IrMnCr2N in Pmm2, no. 25 by r2SCAN → magnitude of the Ir quadrupole coupling constant 80.8 MHz, frequency of the uppermost Ir NQR line 41.7 MHz
Au2MgSrGe2 in P-3m1, no. 164 by r2SCAN → magnitude of the Au quadrupole coupling constant 304 MHz, frequency of the uppermost Au NQR line 152 MHz
ZnCuSr6 in Amm2, no. 38 by r2SCAN → magnitude of the Zn quadrupole coupling constant 13.7 MHz, frequency of the uppermost Zn NQR line 3.87 MHz
C16H16Au2Cl4CuN10 in C2/m by r2SCAN+rVV10 → magnitude of the Au quadrupole coupling constant 610 MHz, frequency of the uppermost Au NQR line 312 MHz
In2Au2Ba7 in Cmmm, no. 65 by r2SCAN → magnitude of the In quadrupole coupling constant 149 MHz, frequency of the uppermost In NQR line 24.1 MHz
Au2CoLa8 in C2/m, no. 12 by r2SCAN → magnitude of the Au quadrupole coupling constant 272 MHz, frequency of the uppermost Au NQR line 142 MHz
Au2Pd8Ta in C2/m, no. 12 by r2SCAN → magnitude of the Au quadrupole coupling constant 22.5 MHz, frequency of the uppermost Au NQR line 12.9 MHz
SrIrZn3 in P4/nmm by r2SCAN → magnitude of the Ir quadrupole coupling constant 226 MHz, frequency of the uppermost Ir NQR line 113 MHz
Mg3TaIr4 in P4/mmm by r2SCAN → magnitude of the Ir quadrupole coupling constant 59.7 MHz, frequency of the uppermost Ir NQR line 30.8 MHz
IrSc2Ge2 in P4/mbm, no. 127 by r2SCAN → magnitude of the Ir quadrupole coupling constant 21.7 MHz, frequency of the uppermost Ir NQR line 10.8 MHz
In4Sr9N in I4/m, no. 87 by r2SCAN → magnitude of the N quadrupole coupling constant 1.23 MHz, frequency of the uppermost N NQR line 0.924 MHz
Sr4InGa in P-1 by r2SCAN → magnitude of the Ga quadrupole coupling constant 21.9 MHz, frequency of the uppermost Ga NQR line 12.5 MHz
IrTi2N in R-3m, no. 166 by r2SCAN → magnitude of the Ir quadrupole coupling constant 331 MHz, frequency of the uppermost Ir NQR line 166 MHz
IrCrCe2P2O2 in P-4m2, no. 115 by r2SCAN → magnitude of the Ir quadrupole coupling constant 206 MHz, frequency of the uppermost Ir NQR line 103 MHz, asymmetry parameter of the electric field gradient at P 0.16
LaCaC in C2/m, no. 12 by r2SCAN → magnitude of the La quadrupole coupling constant 60.3 MHz, frequency of the uppermost La NQR line 12.8 MHz, EFG tensor eigenvalue Vzz for C -4.34 ×10²¹ V/m², asymmetry parameter of the electric field gradient at C 0.00
AuTa2Ti in P4mm, no. 99 by r2SCAN → magnitude of the Au quadrupole coupling constant 291 MHz, frequency of the uppermost Au NQR line 146 MHz